DFT results

| formula | symmetry | system | method | remark | formation energy per atom [eV/atom] |
|---|---|---|---|---|---|
| EuSe2 | Immm, No. 71 | - | PBEsol | - | -1.37 |
| BiTeSe4 | P2/m | sheet, 1 layer | r2SCAN | doubtful: it includes the strain energy of another functional's geometry | -0.04 |